{"compound": "tin disulfide", "system": "P at the S position in a sheet, on 1 of 24 sublattice sites", "method": "HSE06", "remark": "doubtful", "ionization energy [eV]": 7.01}
{"compound": "BiSbSeTe2", "space_group": "R3m", "system": "sheet, 3 layers", "method": "optB88-vdW", "remark": "doubtful", "ionization energy [eV]": 4.58}